With GGA-PBEsol, we obtain for HfMn2Nb (P4/mmm) a formation enthalpy of -0.2 eV atom⁻¹.
With SevenNet-l3i5 (machine-learned potential), we obtain for B2C2LiNa (P-6m2) (superlattice with a 2 + 2 repeat) a cell volume per atom of 9 Å³/atom.
Calculations on AgAu8InLa2 (P-4m2) (superlattice with a 1 + 1 repeat) with r²SCAN yield a ρ of 13.76 g/cm^3, a ⟨dNN⟩ of 2.939 Å, a unit cell dimension a of 5.589 Å, a c of 8.024 Å, an avg. distance from Ag to its 16 NNs of 3.313 Å and an avg. distance from In to its 16 NNs of 3.345 Å.
With PET-OMat-S (machine-learned potential), we obtain for BaCo3Pb2 (P6/mmm) a Voigt–Reuss–Hill shear modulus of 37.41 GPa, an aggregate Young's modulus Y (VRH) of 92.64 GPa, a single-crystal elastic constant C11 of 92.71 GPa, a single-crystal elastic constant C12 of 26.94 GPa, a single-crystal elastic constant C13 of 43.16 GPa and a single-crystal elastic constant C33 of 134.9 GPa.